Computed values

- OH-terminated amorphous SiO$_{2}$ (4.1 OH nm⁻²), tricarbonyl(trimethylenemethane)ruthenium adsorbed on a full inhibitor layer of 1,2,4-triazole (bound by triazole + OH* → C2H2N3* + H2O; 3.4 per nm²), 1.45 nm² cell, gas at 10 Pa: transition-state theory on rev-vdW-DF2//r²SCAN+rVV10 (remark: not checked against measurements; one patch of a glass that a learned potential made; the slab has a lower form; with estimated vibrations) log10 of the fractional coverage of physisorbed or chemisorbed intact molecules in equilibrium with the gas at 250 °C, not counting reactions -9.6